Computed values

1. BaSrCa2P2O (I4mm), -0.5% uniaxial strain along [001]: HSE06 lattice constant a 4.604 Å, lattice parameter c 16.20 Å, ρ 3.704 g/cc, mean nearest-neighbor separation 2.663 Å, shortest P nearest-neighbour distance 3.079 Å, maximum first-shell P–neighbour separation r_max 3.343 Å
2. zincblende aluminum arsenide: DD-RSH-CAM calculated direct gap E_g,dir 2.844 eV; vs lab value: smallest direct gap 2.9 eV (300 K)
3. Rb2H2S (C2/c, monoclinic): SevenNet-l3i5+D3(BJ) (machine-learned potential) lowest optical-branch frequency at the BZ center (negative for an imaginary mode) -189.3 cm-1
4. Au2In3Sb (R3m, rhombohedral): TPSS density of electronic states g(E) within roughly 0.2 eV on either side of the Fermi level 0.380 states/eV per atom
5. LiCu3TiSe4 (P-43m): WC bulk modulus 52 GPa
6. Ba3Ti2O7 (Fmm2): PBEsol total (electronic + ionic) dielectric constant 56.8
7. AgBSnO4 (I-4): r²SCAN average volume per atom 13.3 A^3/atom
8. Sr5Se4Te (Immm, orthorhombic), [001] axis strained uniaxially by +3.6%: GLLB-SC calculated direct gap E_g,dir 3.908 eV
9. Ca2Pd2Ag (Immm, orthorhombic): PBEsol ρ(300 K) 7.1 μΩ-cm
10. BaNiSn2 (R-3m, rhombohedral): MACE-MPA-0 (machine-learned potential) Hill shear modulus 26.19 GPa, VRH-averaged elastic modulus E 66.00 GPa, elastic stiffness constant C11 90.65 GPa, elastic stiffness constant C12 25.16 GPa, elastic stiffness constant C13 32.03 GPa, elastic stiffness constant C33 58.75 GPa
11. alpha-ThSi2-type LaGe2 (I41/amd): HSEsol average volume per atom 23.2 A^3/atom
12. Zn3BiClI2 (Pm, monoclinic): B1WC average volume per atom 31.9 A^3/atom